DFT results

Within rev-vdW-DF2, the decomposition of surface-bound CH3OH to surface-bound CH3 and OH on silicon-terminated CoSi2(111) is found to have a C-O distance in the transition state (breaking bond) of 2.29 Å, a magnitude of the transition state's imaginary frequency (rigid slab) of 220 cm-1, a net Bader charge on the adsorbate in the transition state of -0.56 e and a zero-point correction to the forward barrier of -0.18 eV.
Within r²SCAN, a Zn atom (bonded to 4 O at 1.97 to 2.02 Å) in amorphous InGaZnO4 quenched at 270 K/ps (quenched sample no. 2, free of defects) (remark: such values missed their lab check; a learned potential made the glass) is found to have a quadrupole coupling C_Q of ⁶⁷Zn of 13.0 MHz and a field-gradient asymmetry η of 0.72.
diffusion of the pair of substitutional Ge and a vacancy on Si sites along the Σ5 (310)[001] symmetric tilt grain boundary in diamond-cubic Si (charge 0) was studied in GGA-PBEsol (remark: not checked against measurements; not relaxed in its magnetic state), where its migration barrier (along [001]) equals 2.15 eV, its migration barrier in the easiest direction minus the bulk's equals 1.62 eV and its migration barrier in the easiest direction minus the bulk's, plus the segregation energy equals 0.24 eV.
Within optB88-vdW//rev-vdW-DF2, *N(CH3)3 → *CH3N(CH2)CH3 + *H over W(110) (remark: not checked against measurements) is found to have a reaction energy (each species adsorbed separately) of -0.69 eV.